Simulation summary

(001) Au₆Ag₅In surface [Immm], 6.1 Å film by HSEsol -> computed E_g 0.00 eV
(110) Fe₃AlSi₂ surface [P4/mmm], 3.9 Å film by HSE12s -> computed E_g 0.00 eV
(010) ordered Hg₀.₅Zn₀.₅Se surface [Cm], 10.3 Å film by DFT (r2SCAN) -> computed E_g 1.22 eV
(101) Co₃PdNi₂ surface [P4/mmm], 4.9 Å film by hybrid DFT (HSE06) -> computed E_g 0.00 eV